MS2 predicts that a nanosheet of VSn2S6 (in-plane strain: +2%, biaxial) (remark: doubtful) has a work function of 6.1 eV. PBE+D3(BJ) gives ordered W0.5Mo0.5S1.5Se0.5 (P3m1) (biaxial ε_∥ = +1.6%, (0001) plane) an energy relative to the unstrained cell of 7.407 meV/atom and a mean in-plane stress, positive in tension of 4.168 GPa.